First-principles data

We ran GGA-PBEsol on neutral Tl on the I site (TlI) in a sheet of AcTlI (cell size N_atoms = 24) and found that its net spin magnetization integrated over the cell is 2 μ_B and its largest atomic spin magnetic moment is 0.566 μ_B. When a neutral As vacancy (VAs) in SrAuAs (P6₃/mmc) (cell size N_atoms = 24) is calculated with r2SCAN+D4 (remark: doubtful), the net spin magnetization integrated over the cell is 0.333 μ_B and the largest atomic spin magnetic moment is 0.016 μ_B. When a S atom occupying an O lattice site (SO) (site 1 of 2) in CaNi₄O₈ (R3̄m) (1 of 16 replaced) is calculated with r2SCAN+rVV10, the net spin magnetization integrated over the cell is 3.996 μ_B and the largest atomic spin magnetic moment is 1.692 μ_B. We ran HSE06 hybrid DFT on a neutral Al vacancy (site 3 of 4) in In2Al4N3P3 (P3m1) (48-atom cell) (remark: doubtful) and found that its net spin magnetization integrated over the cell is 0.500 μ_B and its largest atomic spin magnetic moment is 0.062 μ_B. We ran r2SCAN+rVV10 on a Fe atom occupying a Mo lattice site (FeMo) (site 1 of 2) in WMoSeTe₃ (P3m1) (1 of 6 replaced) and found that its net spin magnetization integrated over the cell is 1.994 μ_B and its largest atomic spin magnetic moment is 2.352 μ_B. When a neutral native Zr interstitial (Zrᵢ) in ZrSnS₃Se (Pmn2₁) (cell size N_atoms = 24) is calculated with rVV10 (remark: doubtful), the net spin magnetization integrated over the cell is 0.357 μ_B and the largest atomic spin magnetic moment is 0.042 μ_B. When Ge substituting for As in AsNbO4 (P21) (1 in 4) is calculated with optB86b-vdW, the net spin magnetization integrated over the cell is 1 μ_B and the largest atomic spin magnetic moment is 0.321 μ_B. We ran r2SCAN+rVV10 on a Cu atom occupying a Fe lattice site (CuFe) in β-LiFePO₄ (1 of 4 replaced) and found that its net spin magnetization integrated over the cell is 13 μ_B and its largest atomic spin magnetic moment is 3.671 μ_B.